Within r²SCAN on r²SCAN+rVV10 geometries, an O atom (in C9H24HfN3O3; bonded to O and C; accepting 2 H bonds from O) of the adsorbed product of the step O-Hf(NEtMe)3* + O3 → O-Hf(NEtMe)2(NMeCHMe-OOOH)* (earlier: Hf(NEtMe)4 binds at O-H and loses NEtMe as HNEtMe) on α-cristobalite SiO2(101) with 4.9 Q³ silanols/nm² (areal coverage of 0.61 per square nanometer) (remark: the product may have lower forms) is found to have a ground-state QTAIM charge of O of -0.59 e.